DFT results

- MgZr3Ir2NiGa2 (Amm2): DFT-r2SCAN cell volume per atom 17.1 A^3/atom
- orthorhombic intermetallic Nb3Ru6AlNi2 (Immm), on the lattice of Nb3Ru6Ti2Al: DFT-HSE06 calculated E_gap 0.00 eV
- monoclinic AgH4C2N3Se2 (P21/c): rVV10 cell volume per atom 13.8 A^3/atom
- monoclinic Cr3Te4: PBEsol+DMFT long-time d-shell moment in the paramagnet (maximum over sites) 3.581 μB, largest instantaneous d-shell magnetic moment 3.780 μB
- tetragonal ordered Sc0.6Ga0.4N (I-4m2): r2SCANh calculated E_gap 3.15 eV
- orthorhombic TiSr4GeO8 (Cmmm): DFT-r2SCAN formation energy from the elements -3.06 eV per atom
- thortveitite-type indium digermanate (C2/m): mBJ conduction-band effective mass 0.35 mₑ
- Ca2CoZn2 (Immm), on the lattice of Ca2PdZn2: PBEsol+DMFT long-time d-shell moment in the paramagnet (maximum over sites) 0.547 μB, largest instantaneous d-shell magnetic moment 1.370 μB, quasiparticle mass enhancement factor m*/m_b 1.474